[PBEsol] In₆Ni₄La (space group I4̄2m): formation energy = -0.33 eV atom⁻¹